DFT results

We ran PBE+D3(BJ) on W2S3Se [P3m1] (+0.5% biaxial strain in the (0001) plane) and found that its strain normal to the (0001) plane is -0.165 %.
In experiments on SiC (alpha, wurtzite, P63mc), the electron mass is 0.6 m_e (300 K). We ran PBE+D3 on SiC [P3m1] and found that its mean electron mass is 0.36 m_e.
We ran SevenNet-l3i5 (machine-learned potential) on Bi2Os2O7 [Fd-3m] and found that its volume is 13 Å³/atom.
When Hf4N5Sc [I4/m] (-3% [110] uniaxial strain) is calculated with PBEsol, the volume is 11 Å³/atom.
We ran PBE on GeSi2Sn [R3m] and found that its volume is 25 Å³/atom.
When a 2D sheet of AsSSbTe2 (biaxial in-plane strain ε = +2%) is calculated with PBE, the mean distance to the nearest neighbour is 2.886 Å, the height between the outermost atoms is 6.545 Å, the shortest distance from Sb to its first shell of neighbours is 2.920 Å and the longest distance from Sb to its first shell of neighbours is 2.984 Å.
When SSeTi2 [P-6m2] is calculated with PBEsol, the energy of formation is -1.4 eV/atom.
We ran revPBE on KGeAsCl2 [P-6m2] (at 1.5 GPa) and found that its density of states within about 0.2 eV of the Fermi level is 1.184 states/eV per atom.